formula  system  theory  remark  result
hydroxylated α-cristobalite SiO2(101) (single silanols, 4.9 OH/nm²)  band of the Hf-O stretch of O bonded to Hf and O (mixed with the bend of OH bonded to Hf and Si; 2 modes per cell) at the reacting site after the step O-HfCl3* + H2O2 → O-HfCl2(OOH)* + HCl (earlier: HfCl4 binds at O-H and loses Cl as HCl), 1.6 nm² supercell  DFT-PBEsol  not checked against measurements; the product may have lower forms; less sure, as it couples to atoms that were held  surface-normal component of the infrared intensity per cell 0.7 km/mol
amorphous InGaZnO4 surface with 6.9 OH groups per nm²  band of the Ga-O stretch of O bonded to Ga and Mo (mixed with the symmetric Mo-O stretch of O bonded to Ga and Mo; the lower in wavenumber of 2 such; one mode per cell) at the reacting site after the step O-H* + O-MoO2Cl* → (O)2MoO2* + HCl (earlier: MoO2Cl2 binds at O-H and loses Cl as HCl), 1.2 nm² supercell  DFT-PBEsol  not checked against measurements; one small patch, and a learned potential made the glass; the product may have lower forms; rough, from few k-points  per-cell infrared absorption intensity summed over x and y in the surface plane 75 km/mol